When CH2NH adsorbed on Mo(110) is calculated with detailed balance with unit sticking on RPBE//rev-vdW-DF2 (remark: the same calculation in rev-vdW-DF2 missed its lab check on binding energies), the log10(k_d/s⁻¹) for desorption at 200 °C is -1.0, the log10(k_d/s⁻¹) for desorption at 300 °C is 2.3 and the log10(k_d/s⁻¹) for desorption at 400 °C is 4.5.
We ran RPBE at r2SCAN's lattice on C on Si's site next to P on Si's site in beta-Si3N4 [P63/m] (charge -3, C1 symmetry, local vibrational mode: the 3rd highest of 5 found about its light atoms, in a phonon gap) (remark: its lab check passed, but had no case like this; the defect has a further local mode, which wasn't calculated; further local modes may be missing) and found that its harmonic wavenumber ν̃ is 801 1/cm.
When a ruthenium atom occupying an aluminum lattice site in sapphire (aluminium oxide) (ground-state structure at each charge state q) is calculated with DFT-r2SCAN (remark: not checked against measurements), the V_rel (q = +1, E_F = VBM) is 6.4 Å³ and the ΔV_rel (q = +1, E_F = E_C) is 14.3 Å³.
We ran r2SCAN-D4//PBE0-D3(BJ) on the gas-phase reaction AlCl3(NCMe) → AlCl3 + MeCN (NCMe: acetonitrile) (remark: this method missed its lab check) and found that its BDE at 298 K is 122.8 kJ/mol.
When a nitrogen atom occupying an oxygen lattice site complexed with a silicon atom occupying a gallium lattice site in indium gallium zinc oxide [No. 10] (Ga and Zn ordered in rows, charge +2, on the O site with 2 Ga at 1.90 Å and 2 Zn at 1.99 to 2.34 Å, atom: Si with 4 O at 1.64 to 1.82 Å and 1 N at 1.74 Å, part of the defect) is calculated with DFT-r2SCAN, the net Bader charge on Si in the ground state is 3.20 e.
When the reaction cyclo[CCHCHCHCH]* → CHCHCHCCH* on Si-terminated NiSi2(111) is calculated with harmonic transition-state theory on r2SCAN+rVV10//rev-vdW-DF2 (remark: the same calculation in rev-vdW-DF2 missed its lab check on barriers), the log10 of the forward rate constant in s⁻¹ at 200 °C is -7.9, the log10 of the forward rate constant in s⁻¹ at 300 °C is -4.1, the log10 of the forward rate constant in s⁻¹ at 400 °C is -1.5 and the log10 k_r (s⁻¹) for the reverse reaction at 300 °C is 2.1.
When the gas-phase DEA channel TaO(OH)₂ + e⁻ → TaO(OH)⁻ + OH is calculated with PBE0-D3(BJ)//ωB97X-D3(BJ) (remark: not checked against measurements), the thermochemical onset at 0 K is 4.36 eV.
We ran CCSD(T)//ωB97X-D3(BJ) on the SCl⁻ + O dissociation channel of electron attachment to an isolated SOCl molecule (remark: not checked against measurements) and found that its thermochemical onset at 0 K is 2.21 eV.
When an O atom (neighbours Ga at 1.90 Å (which has 5 O), Zn at 1.91 Å (5 O), In at 2.08 Å (5 O); 2.57 Å from the defect) at an O vacancy (charge +2; the missing O was bonded to 3 In and 1 Zn; nearest metals In at 2.4 Å, In at 2.5 Å, In at 2.6 Å, Zn at 2.8 Å and In at 3.5 Å) in amorphous In-Ga-Zn oxide (In:Ga:Zn = 3:1:2) is calculated with LAK with a full core hole on r2SCAN geometries (remark: such values missed their lab check; a learned potential made the glass), the O K-edge onset energy relative to that of the same atom in the defect-free cell is -0.52 eV and the defect-induced shift of the same atom's O K-edge absorption centroid is -0.28 eV.
We ran rev-vdW-DF2 on atomic O adsorbed on Ru(0001) precovered with 7.9 CO per nm² (1.02 nm² cell) and found that its minimum bond length from adsorbed-species oxygen to surface ruthenium is 1.99 angstrom.
We ran DD-RSH-CAM on a nitrogen atom occupying an oxygen lattice site in baddeleyite-type hafnium dioxide (Wyckoff position 4e, coordinated by 3 Hf and 1 O at an average distance of 2.19 Å) (remark: a further charge may be stable; this method missed its lab check) and found that its minimum stable charge state is -1 e.
When polar orthorhombic (Pca21) ZrO2 with Mg on 3.12% of the cation sites and compensating vacancies on 1.56% of the O sites ((001) film at +1% biaxial strain, one quasi-random Zr31MgO63 cell, uniform polarization reversal through the tetragonal structure) is calculated with DFT (LDA) (remark: not checked against measurements), the activation barrier for ferroelectric switching is 30.9 meV per formula unit, the relative energy of the reversed state (initial state = 0, dopants not redistributed) is 6.8 meV per formula unit and the spontaneous polarization P_s (half the switched charge along c) is 49.2 μC/cm2.